Calculated properties

HfZrTi2Se8, sheet, +0.5% uniaxial strain in its plane, at right angles to a shortest lattice vector
functional: MS2
conduction band minimum below the vacuum level: 5.33 eV

Sn2SSe, sheet, +0.75% biaxial strain in its plane
functional: PBE0@PBE
conduction band minimum below the vacuum level: 2.86 eV

GaB3N2P2, 2D slab, -1% uniaxial strain in its plane, at right angles to a shortest lattice vector
functional: HSE
remark: doubtful
conduction band minimum below the vacuum level: 3.23 eV

SnGeBi4Se8, 2D slab, +1% biaxial strain in its plane
functional: HSE06+D3(BJ)
remark: doubtful: the run may have ended in a false, metastable or unconverged electronic or spin state
conduction band minimum below the vacuum level: 5.74 eV